Task: estimate the r²SCAN result for Mn₃Co (I4/mmm, #139).
Answer: saturation magnetic polarisation Js 1.10 T and electron spin polarisation at εF 59 %

Task: estimate the r²SCAN result for Ni₂Cu₅Ga (Pbam, #55).
Answer: magnitude of e²qQ/h at the Ga site 18.0 MHz and highest Ga NQR frequency 8.98 MHz

Q: What does r²SCAN+rVV10 shifted to the HSE06 gap give for Hg₃In₄Cl₄ (Amm2, #38)?
A: The static refractive index n(0) is 3.15, the clamped-ion dielectric permittivity ε(∞) is 9.91, the real part of the complex refractive index at 589 nm is 3.91, the optical birefringence (λ → ∞) is 0.812, the 589 nm birefringence is 1.492 and the direct absorption onset at α = 1 μm⁻¹ is 1.26 eV.

Task: estimate the HSE06 result for TiBr₂ (P3̄m1, #164).
Answer: largest absolute integrated magnetization in any Ti atomic sphere 1.60 μ_B

Task: estimate the r²SCAN result for NiAl₅ (P4/mmm, #123).
Answer: formation energy from the elements -0.21 eV per atom

Q: What does r²SCAN give for Y₄TiRh₅ (P4/mmm, #123)?
A: The real permittivity ε′ at 633 nm is -2.2 and the ε2 at 633 nm is 11.

Q: What does r²SCAN give for LaB₆ (Pm3̄m, #221)?
A: The formation energy from the elements is -0.63 eV per atom.
In experiments on it, the formation enthalpy is -400.4 kJ/mol (298 K, solution calorimetry in Pt).

Task: estimate the r²SCAN result for Y₂BiTeO₈ (Cmmm, #65).
Answer: avg. Bader charge (Y) 2.28 e, avg. Bader charge (Bi) 2.21 e, avg. Bader charge (Te) 3.43 e and avg. Bader charge (O) -1.28 e

Task: estimate the r²SCAN shifted to the HSE06 gap result for AcGaTiO₅ (C2/c, #15).
Answer: 589 nm index of refraction with vibration direction approximately normal to (100) 2.08, RI at 589 nm (along b) 2.08 and index of refraction at 589 nm for light polarized 9° from the c-axis 2.17

Task: estimate the r²SCAN result for TiW₅ (Cmmm, #65).
Answer: electron occupation of the 3d subshell per titanium atom 2.9, occupied Ti 3d band centre relative to EF -1.56 eV, electron occupation of the 5d subshell per tungsten atom 5.0 and occupied W 5d band centre relative to EF -2.59 eV

Q: What does r²SCAN give for AgAu₅Zn₄ (P4/mmm, #123)?
A: The single-crystal elastic constant C11 is 143 GPa, the single-crystal elastic constant C12 is 126 GPa, the single-crystal elastic constant C13 is 131 GPa, the single-crystal elastic constant C33 is 136 GPa, the single-crystal elastic constant C44 is 52.3 GPa and the single-crystal elastic constant C66 is 44.7 GPa.

Task: estimate the r²SCAN+U result for BaSrPbMn2Al9O20 (P1).
Answer: formation energy from the elements -3.06 eV per atom